{"compound": "AuInSn2Te8Zn2", "space_group": "P-4", "system": "temperature: 300", "method": "Boltzmann equation in r²SCAN+rVV10", "mean lattice thermal conductivity at 300 K by the Boltzmann equation in r2SCAN [W/(m K)]": 0.94, "lattice thermal conductivity in its worst direction at 300 K by the Boltzmann equation in r2SCAN [W/(m K)]": 0.78, "ratio of the best direction's lattice thermal conductivity to the worst's at 300 K by the Boltzmann equation in r2SCAN": 1.30, "mean width of the phonons, as a share of their frequency, at 300 K by the Boltzmann equation in r2SCAN [%]": 2.15, "share of the lattice thermal conductivity that is tunnelling between modes at 300 K by the Boltzmann equation in r2SCAN [%]": 8.79}
{"compound": "AlBeCuO3", "space_group": "R3m", "system": "temperature: 300, grain: 20", "method": "Boltzmann equation in r²SCAN", "mean lattice thermal conductivity at 300 K by the Boltzmann equation in r2SCAN [W/(m K)]": 69.54, "lattice thermal conductivity in its worst direction at 300 K by the Boltzmann equation in r2SCAN [W/(m K)]": 61.39, "ratio of the best direction's lattice thermal conductivity to the worst's at 300 K by the Boltzmann equation in r2SCAN": 1.20, "mean width of the phonons, as a share of their frequency, at 300 K by the Boltzmann equation in r2SCAN [%]": 1.00, "share of the lattice thermal conductivity that is tunnelling between modes at 300 K by the Boltzmann equation in r2SCAN [%]": 0.34, "mean lattice thermal conductivity in r2SCAN at 300 K in grains of 20 nm [W/(m K)]": 17.6}